Q: What does vdW-DF2 give for Hf2Sn3Se10 (C2/m) ((001) in-plane biaxial strain of +1.5%, no out-of-plane cell relaxation)?
A: The density of states within about 0.4 eV of the Fermi level is 0.276 states/eV per atom.

Q: What does MACE-MPA-0 (machine-learned potential) give for Mn14VCo (P4/mmm)?
A: The shear modulus (Hill average) is 31.62 GPa, the Young's modulus (Hill average) is 86.94 GPa, the elastic constant C11 is 214.5 GPa, the elastic constant C12 is 24.77 GPa, the elastic constant C13 is 104.7 GPa and the elastic constant C33 is 145.9 GPa.

Q: What does PET-OMat-S (machine-learned potential) give for RuPdP (F-43m)?
A: The formation energy is -0.5 eV/atom.

Q: What does HSE03 give for SrLiSn (P-6m2) (remark: doubtful)?
A: The mean Fermi velocity is 8.038 10⁵ m/s.

Task: estimate the LDA result for RhCu7 (Fm-3m).
Answer: density of states within about 0.2 eV of the Fermi level 0.450 states/eV per atom

Q: What does PBEsol give for ZnFeIr2 (Fm-3m)?
A: The computed band gap is 0.0 eV.

Task: estimate the PET-OMat-S (machine-learned potential) result for CaNiSn (P4/nmm).
Answer: volume 23 Å³/atom

Task: estimate the MACE-MPA-0 (machine-learned potential) result for ScPtAgAl (F-43m).
Answer: shear modulus (Hill average) 24.08 GPa, Young's modulus (Hill average) 67.80 GPa, elastic constant C11 136.0 GPa, elastic constant C12 115.4 GPa, elastic constant C44 41.96 GPa and Poisson's ratio (Hill average) 0.408